{"formula": "aminated (001) surface of monoclinic HfO2 with 3.8 bridging NH2 and 3.8 bridging OH groups per nm²", "case": "surface Hf atom (bonded to 6 O and N; 1.6 Å below the surface's top heavy atom; one of 4 alike)", "xc": "r²SCAN+rVV10", "remark": "the surface is metastable, as it has a lower form", "shortest Hf–O bond length [Å]": 2.02, "largest bond length d(Hf–O) [Å]": 2.27, "d_Hf-N [Å]": 2.30}